{"compound": "KAlTe2", "space_group": "I4/mcm", "system": "negative charge carriers (e⁻)", "method": "r²SCAN + spin-orbit coupling", "thermopower at room temperature for a doping level of 1e+18 cm⁻³ [uV/K]": -360, "thermopower at room temperature for a doping level of 1e+19 cm⁻³ [uV/K]": -175, "thermopower at room temperature for a doping level of 1e+20 cm⁻³ [uV/K]": -55}
{"compound": "BaMgO2", "space_group": "P4/nmm", "system": "negative charge carriers (e⁻)", "method": "r²SCAN + spin-orbit coupling", "thermopower at room temperature for a doping level of 1e+18 cm⁻³ [uV/K]": -420, "thermopower at room temperature for a doping level of 1e+19 cm⁻³ [uV/K]": -228, "thermopower at room temperature for a doping level of 1e+20 cm⁻³ [uV/K]": -77}
{"compound": "Sr2IrNbO6", "space_group": "C2/m", "system": "p-type carriers", "method": "HSE06 + spin-orbit coupling", "thermopower at room temperature for a doping level of 1e+18 cm⁻³ [uV/K]": 725, "thermopower at room temperature for a doping level of 1e+19 cm⁻³ [uV/K]": 527, "thermopower at room temperature for a doping level of 1e+20 cm⁻³ [uV/K]": 331, "thermopower at room temperature for a doping level of 1e+21 cm⁻³ [uV/K]": 149}
{"compound": "tin disulfide", "space_group": "Fd-3m", "system": "negative charge carriers (e⁻)", "method": "HSE06 + spin-orbit coupling", "thermopower at room temperature for a doping level of 1e+18 cm⁻³ [uV/K]": -484, "thermopower at room temperature for a doping level of 1e+19 cm⁻³ [uV/K]": -289, "thermopower at room temperature for a doping level of 1e+20 cm⁻³ [uV/K]": -116, "thermopower at room temperature for a doping level of 1e+21 cm⁻³ [uV/K]": -28}
{"compound": "ordered PtSe0.5S0.5", "space_group": "P-4m2", "system": "negative charge carriers (e⁻)", "method": "r²SCAN + spin-orbit coupling", "remark": "The undoped crystal's own electrons and holes change the coefficient by 10 μV/K or more up to 10¹⁹ per cm³ at 600 K and up to 10¹⁹ at 900 K, and the second set's often at heavier doping and lower temperature too. Those values hang on the gap, and on giving electrons and holes the same relaxation time. r2SCAN usually makes a gap too narrow. HSE06 gives these bands a gap of 1.38 eV", "thermopower at room temperature for a doping level of 1e+18 cm⁻³ [uV/K]": -489, "thermopower at room temperature for a doping level of 1e+19 cm⁻³ [uV/K]": -293, "thermopower at room temperature for a doping level of 1e+20 cm⁻³ [uV/K]": -117, "thermopower at room temperature for a doping level of 1e+21 cm⁻³ [uV/K]": -45}
{"compound": "Ba3Lu2O6", "space_group": "I4/mmm", "system": "p-type carriers", "method": "r²SCAN + spin-orbit coupling", "thermopower at room temperature for a doping level of 1e+18 cm⁻³ [uV/K]": 671, "thermopower at room temperature for a doping level of 1e+19 cm⁻³ [uV/K]": 473, "thermopower at room temperature for a doping level of 1e+20 cm⁻³ [uV/K]": 276, "thermopower at room temperature for a doping level of 1e+21 cm⁻³ [uV/K]": 101}
{"compound": "RbBiSiS4", "space_group": "P21/c", "system": "negative charge carriers (e⁻)", "method": "r²SCAN + spin-orbit coupling", "thermopower at room temperature for a doping level of 1e+18 cm⁻³ [uV/K]": -553, "thermopower at room temperature for a doping level of 1e+19 cm⁻³ [uV/K]": -356, "thermopower at room temperature for a doping level of 1e+20 cm⁻³ [uV/K]": -166, "thermopower at room temperature for a doping level of 1e+21 cm⁻³ [uV/K]": -28}
{"compound": "cubic lead zirconate", "space_group": "Pm-3m", "system": "negative charge carriers (e⁻)", "method": "HSE06 + spin-orbit coupling", "thermopower at room temperature for a doping level of 1e+18 cm⁻³ [uV/K]": -443, "thermopower at room temperature for a doping level of 1e+19 cm⁻³ [uV/K]": -250, "thermopower at room temperature for a doping level of 1e+20 cm⁻³ [uV/K]": -91, "thermopower at room temperature for a doping level of 1e+21 cm⁻³ [uV/K]": -24}
{"compound": "tetragonal bismuth titanate", "system": "p-type carriers", "method": "r²SCAN + spin-orbit coupling", "thermopower at room temperature for a doping level of 1e+18 cm⁻³ [uV/K]": 533, "thermopower at room temperature for a doping level of 1e+19 cm⁻³ [uV/K]": 334, "thermopower at room temperature for a doping level of 1e+20 cm⁻³ [uV/K]": 138, "thermopower at room temperature for a doping level of 1e+21 cm⁻³ [uV/K]": 13}
{"compound": "SrZn2As2", "space_group": "P-3m1", "system": "p-type carriers", "method": "r²SCAN + spin-orbit coupling", "remark": "The undoped crystal's own electrons and holes change the coefficient by 10 μV/K or more up to 10¹⁹ per cm³ at 900 K, and the second set's often at heavier doping and lower temperature too. Those values hang on the gap, and on giving electrons and holes the same relaxation time. r2SCAN usually makes a gap too narrow. HSE06 gives these bands a gap of 1.05 eV", "thermopower at room temperature for a doping level of 1e+18 cm⁻³ [uV/K]": 360, "thermopower at room temperature for a doping level of 1e+19 cm⁻³ [uV/K]": 194, "thermopower at room temperature for a doping level of 1e+20 cm⁻³ [uV/K]": 81, "thermopower at room temperature for a doping level of 1e+21 cm⁻³ [uV/K]": 30}
{"compound": "LuNbO4", "space_group": "P2/c", "system": "holes", "method": "r²SCAN + spin-orbit coupling", "thermopower at room temperature for a doping level of 1e+18 cm⁻³ [uV/K]": 615, "thermopower at room temperature for a doping level of 1e+19 cm⁻³ [uV/K]": 418, "thermopower at room temperature for a doping level of 1e+20 cm⁻³ [uV/K]": 232, "thermopower at room temperature for a doping level of 1e+21 cm⁻³ [uV/K]": 110}
{"compound": "BiGaO2S", "space_group": "P4mm", "system": "p-type carriers", "method": "r²SCAN + spin-orbit coupling", "thermopower at room temperature for a doping level of 1e+18 cm⁻³ [uV/K]": 578, "thermopower at room temperature for a doping level of 1e+19 cm⁻³ [uV/K]": 382, "thermopower at room temperature for a doping level of 1e+20 cm⁻³ [uV/K]": 207, "thermopower at room temperature for a doping level of 1e+21 cm⁻³ [uV/K]": 120}